DFT results

DFT-r2SCAN predicts that a (111) slab of CaIn5O8 (calcium indium oxide) (F-43m, No. 216) has a surface energy of 0.80 J/m2.
r2SCAN+rVV10 predicts that SnCdAg2Se3S (Pc, No. 7) has a volume of 26.7 Å³/atom.